Calculated properties

amorphous InGaZnO4, O atom (bonded to 2 In, 1 Ga and 1 Zn; 3.35 Å from the defect) at an O vacancy (charge 0; the missing O was bonded to 3 In and 1 Ga; nearest metals In at 1.5 Å, In at 2.1 Å, Ga at 2.5 Å, In at 2.8 Å and Ga at 3.5 Å) by r2SCAN (remark: such values missed their lab check; a learned potential made the glass) => nuclear quadrupole coupling constant C_Q of ¹⁷O -2.12 MHz, quadrupole asymmetry parameter η 0.66
the aqueous cleavage of the Si-N bond of Si(NH2)3-NHSiF3 (a cluster model of silicon nitride) by acid hydrolysis with H3O⁺, 3 further explicit waters, etchant at 1 mol/L, associative path by ωB97M-V/C-PCM//B3LYP-D4 (remark: this method missed its lab check) => fourth transition-state free energy with respect to infinitely separated reactants (3 hydrogen transfers, 25 °C) -17.1 kJ mol⁻¹, relative Gibbs energy of intermediate 4 (adduct, 25 °C, separated reactants taken as zero) -104.7 kJ mol⁻¹, Gibbs energy of the fifth transition state relative to the separated reactants (Si-N breaks and H transfer, 25 °C) 3.6 kJ/mol, relative Gibbs energy of the post-reaction complex (25 °C, separated reactants as zero) -106.4 kJ mol⁻¹